We ran r2SCAN on amorphous Si0.59Y0.41O1.79 (remark: a learned potential made the glass) and found that its form. energy is -3.283 eV per atom. We ran r2SCAN on amorphous Si68Al25Y7 oxynitride with 13% N (remark: a learned potential made the glass) and found that its form. energy is -2.714 eV per atom. When amorphous Se0.55As0.24Sb0.15Ge0.06 is calculated with r²SCAN+D3 (remark: a learned potential made the glass), the form. energy is -0.0965 eV per atom. We ran r2SCAN on amorphous Al57Si43 oxide (remark: a learned potential made the glass) and found that its form. energy is -3.00 eV per atom.